Calculated properties

crystal, space group, theory, high-frequency dielectric constant ε∞, index of refraction (n), birefringence, normal-incidence reflectivity from ε∞, electronic polarisability [Å³ per formula unit]
SrBr₂·H₂O, "Pnma, no. 62", HSE, 3.06, 1.75, 0.016, 0.074, 11.1